r2SCAN on HSE06 geometries predicts that Ca incorporated on the Si sublattice in 4H-silicon carbide [P63mc] (4H polytype, charge -1, spin 1/2, on the quasi-cubic site of Si, about Cs symmetry, nucleus: Ca with 5 C at 2.23 to 2.95 Å, part of the defect, 2.23 Å from the atom with the most spin) has a quadrupole coupling eQVzz/h of ⁴³Ca of -2.82 MHz and a net spin on the atom (in its Voronoi cell) of 0.069 electrons.
ωB97M-V//ωB97X-D3(BJ) gives the gas-phase oxidative addition Rh(hfac)(CO)2 + CH4 → RhH(hfac)(CH3)(CO)2 (hfac: hexafluoroacetylacetonate) (remark: this method missed its lab check on transition metals' reaction enthalpies) a reaction enthalpy at 298 K of 97.1 kJ/mol, a Gibbs energy of reaction at 100 °C and 1 bar of 144.9 kJ/mol, a Gibbs energy of reaction at 200 °C and 1 bar of 158.0 kJ/mol, a Gibbs energy of reaction at 300 °C and 1 bar of 170.9 kJ/mol and a Gibbs energy of reaction at 400 °C and 1 bar of 183.6 kJ/mol.
r2SCAN+rVV10 gives the etch step (*C)2(*CH)CH + H2O(g) → (*C)2(*CH)C(OH) + H2(g) (H2O replacing H) on diamond(100)-(2×1), with one H on each dimer atom (1.01 nm² cell) (remark: charges from the smooth valence density) a Bader charge of the reacting C atom at the transition state of 0.02 e and a Bader charge of the reacting O atom at the transition state of -1.22 e.
ωB97M-V//ωB97X-D3(BJ) predicts that the product complex of the gas-phase ligand exchange PtH(CH3)2Cp + AlH3 → PtH2(CH3)Cp + AlH2(CH3) (singlet) (remark: not checked against measurements) has an enthalpy at 298 K relative to the separated reactants of -114.1 kJ/mol.
r2SCAN+rVV10 predicts that Si(OEt)4 adsorbed on aminated monoclinic HfO2(001), with 3.8 bridging NH2 and 3.8 bridging OH per nm² (coverage 0.95 per nm², intact) (remark: the surface is metastable, as it has a lower form) has a net Bader charge on the adsorbate of 0.02 e and a vacuum level shift on adsorption of -0.18 eV.
B3LYP-D4/C-PCM predicts that the 1st TS of Si-O scission in SiO2 wet etching (etchant H3PO4, water solvent, cluster model Si(OH)3-OSi(OH)3) (2 further explicit waters, etchant at 1 mol/L, associative path; at this point: Si-O forms) has a Si-O distance (bond to the leaving group) of 1.640 Å, a magnitude of the imaginary frequency of 115 cm-1, a Si-O distance (forming bond) of 2.227 Å and an angle between the forming bond and the bond to the leaving group of 82 degrees.
r2SCAN+SOC + Boltzmann transport with a constant mean free path gives hexagonal Mg3Pt intermetallic [P63cm] (r2SCAN structure) (remark: the same calculation in r2SCAN missed its lab check; may not be converged) an ordinary weak-field Hall coefficient at 295 K (negative if electron-like) (field along a) of 0.467 ×10⁻¹⁰ m³/C, an ordinary weak-field Hall coefficient at 295 K (negative if electron-like) (field along c) of -0.340 ×10⁻¹⁰ m³/C and an ordinary weak-field Hall coefficient at 295 K (negative if electron-like) (averaged over directions) of 0.198 ×10⁻¹⁰ m³/C.
r2SCAN molecular dynamics gives the recoil ejection of Ga from the surface of clean GaSb(110) surface (kick along the outward normal to the Ga atom, which has 3 Ga-Sb bonds to the surface and lies 0.77 Å below the highest atom, 1.58 nm² cell at 0 K, one trajectory after a recoil of 5.505 eV) a gain in potential energy (at 14.65 fs) of 0.60 eV, a gain in potential energy (at 27.32 fs) of 1.38 eV, a gain in potential energy (at 44.29 fs) of 2.04 eV, a gain in potential energy (at 62.57 fs) of 2.27 eV, a gain in potential energy (at 78.45 fs) of 2.53 eV and a gain in potential energy (at 98.88 fs) of 2.99 eV.
r2SCAN+rVV10 + harmonic transition-state theory on rescaled rev-vdW-DF2 geometries and vibrations gives outward diffusion of H at the Al-terminated NiAl(100) surface (1.5 H atoms/nm², from its most stable site 2.15 to 4.3 Å deep to that up to 2.15 Å deep, no tunneling) (remark: not checked against measurements) a log10 of the rate constant in s⁻¹ (200 °C) of 7.1, a log10 of the rate constant in s⁻¹ (300 °C) of 8.1 and a log10 of the rate constant in s⁻¹ (400 °C) of 8.9.
B3LYP-D4/C-PCM predicts that the intermediate in the aqueous cleavage of the Ga-N bond of GaF2(H2O)-NHGa(OH)2(H2O) (a cluster model of GaN) by H3PO4 (3 further explicit waters, etchant at 1 mol/L, a path on which the metal first binds the new group; at this point: with the bond whole and a new group other than water on the metal) has a Ga-N distance (bond to the leaving group) of 2.012 Å.
transition-state theory with Eckart tunneling on PBE0-D3(BJ)//ωB97X-D3(BJ) gives the gas-phase protolysis Sc(Me-amd)Cp2 + N2H4 → Sc(NH2NH)Cp2 + HMe-amd (HMe-amd: N,N'-dimethylacetamidine, Me-amd: N,N'-dimethylacetamidinate) (remark: the same calculation in ωB97M-V missed its lab check on rates; overstated, as the saddle lies below the reactants) a log10 of the rate constant in cm³ molecule⁻¹ s⁻¹ (100 °C, high-pressure limit) of -18.3, a log10 of the rate constant in cm³ molecule⁻¹ s⁻¹ (200 °C, high-pressure limit) of -16.1, a log10 of the rate constant in cm³ molecule⁻¹ s⁻¹ (300 °C, high-pressure limit) of -15.0 and a log10 of the rate constant in cm³ molecule⁻¹ s⁻¹ (400 °C, high-pressure limit) of -14.8.
PBEsol on rescaled r2SCAN geometries predicts that a free-standing 1.83 nm thick (100) film of TaP [I41md] (11 atomic layers, 300 K, current along [010]) (remark: not checked against measurements; functionals differ widely on its moments) has a ballistic conductance per width (Fermi level shifted by -0.2 eV) of 7.14 G₀/nm, a ballistic conductance per width (Fermi level shifted by -0.1 eV) of 5.18 G₀/nm, a ballistic conductance per width (Fermi level shifted by +0.1 eV) of 3.47 G₀/nm and a ballistic conductance per width (Fermi level shifted by +0.2 eV) of 3.60 G₀/nm.